DFT results

beta-trisilicon tetranitride [P6_3/m, no. 176], Zn incorporated on the Si sublattice, M_tot = 1 μ_B at q = +1, M_tot = 2 μ_B at q = 0
functional: DD-r2SCAN
remark: the spin is unsure; a lower electronic state was found; one vibration describes it poorly; from an extrapolated curve; such barriers missed their lab check, and real ones can be far lower
classical capture barrier from the configuration-coordinate curves (hole capture at charge 0): 0.43 eV

Si2N2O [Cmc21], vacancy of Si, net spin 1 μB at charge -1 and 0 μB at charge -2, in a metastable form at charge -2
functional: r²SCAN
remark: one charge is never the lowest (negative U); such barriers missed their lab check, and real ones can be far lower
classical capture barrier from the configuration-coordinate curves (electron capture at charge -1): 1.60 eV
Marcus capture barrier (electron capture at charge -1): 2.19 eV